Computed values

Ni3Ag2In in C2, pressure: 10 GPa by HSE06 hybrid DFT → density of states within about 0.2 eV of the Fermi energy 0.368 states/eV per atom
bcc sulfur hexafluoride, pressure: 2 GPa by HSE06+D3 (remark: doubtful: two programs disagree under rev-vdW-DF2) → ΔV/V -10.51 %
Sr2Ca2Sb2Te in I4/mmm by r2SCAN meta-GGA (remark: doubtful) → conduction-band effective mass 0.34 m₀
Ti3Si5C8 in P3m1, -1% isotropic strain within the (11-20) plane by HSE06 hybrid DFT → a 3.142 angstrom, lattice constant c 20.61 angstrom, calculated density 3.554 g/cm³, mean nearest-neighbour distance 1.895 angstrom, minimum first-shell coordination distance d_min of Si 1.849 angstrom, longest Si–X distance (X = first-shell neighbor) 1.919 angstrom
VTe3 in P2_1/m by rev-vdW-DF2 → volume 26.2 Å^3/atom
MnFe6Ni in Pmm2 by MEAM (force field) → bulk elastic modulus 168 GPa
GaAl4P2As3 in R3m by r2SCAN meta-GGA → a 3.953 angstrom, lattice constant c 48.44 angstrom, calculated density 3.529 g/cm³, mean nearest-neighbour distance 2.406 angstrom
Cu2ZnSnS4 in Pmn21 by r2SCAN meta-GGA → a 7.608 angstrom, unit-cell parameter b 6.614 angstrom, lattice constant c 6.304 angstrom, calculated density 4.600 g/cm³, mean nearest-neighbour distance 2.316 angstrom [expt.: Cu2ZnSnS4 (tetragonal): density = 4.55 g/cm³ (calculated from X-ray cell)]
BaCa2Sn in Cmcm by DFT (PBEsol) → Debye temperature Θ_D from the average sound velocity 183.3 K
Zr2Ru3CoSi2Ge in Amm2 by HSE06 hybrid DFT → computed electronic band gap 0.00 eV
CrPd4Au3 in I4/mmm, spin polarization neglected by r²SCAN-L → volume 15.8 Å^3/atom
ordered SnS1.5Se0.5 in P1 by r²SCAN+rVV10 (remark: doubtful: it includes the strain energy of another functional's geometry) → energy relative to the ordered P-1 structure 2.042 meV/atom
Nb3Ga2 in P4/mbm by DFT (PBEsol) → density of states within about 0.2 eV of the Fermi energy 0.399 states/eV per atom
MoCo2Ti in I4/mmm by r2SCAN meta-GGA → a 3.799 angstrom, lattice constant c 7.047 angstrom, calculated density 8.547 g/cm³, mean nearest-neighbour distance 2.591 angstrom, minimum first-shell coordination distance d_min of Co 2.591 angstrom, longest Co–X distance (X = first-shell neighbor) 2.686 angstrom
TiV3In2C2 in P3m1 by r²SCAN+D3(BJ) → computed electronic band gap 0.00 eV
CsCuAs in C2/m, (100) in-plane biaxial strain of -1.5%, no out-of-plane cell relaxation by r2SCAN meta-GGA (remark: doubtful: the k-mesh, or the interpolation on it, may be too coarse) → mean nearest-neighbour distance 2.712 angstrom, minimum first-shell coordination distance d_min of Cu 2.305 angstrom, longest Cu–X distance (X = first-shell neighbor) 2.488 angstrom